Computed values

formula  space group  functional  theoretical smallest direct gap [eV]
Mg₂Ge₂As₃P  C2  HSE06  1.83